Calculated properties

With r2SCAN+U shifted to the HSE06 gap, we obtain for tetragonal Li6FeO4 (P42/nmc, tetragonal) a photon energy at which the direct absorption coefficient reaches 1 μm⁻¹ of 3.52 eV, a theoretical offset of the absorption onset above the band gap of 0.60 eV, a photon energy at which the direct absorption coefficient reaches 10 μm⁻¹ of 6.10 eV, a 589 nm absorption coefficient due to k-conserving transitions of 0.00 per μm and an ideal solar cell efficiency for a 0.5 μm thick absorber with direct absorption only of 1.2 %.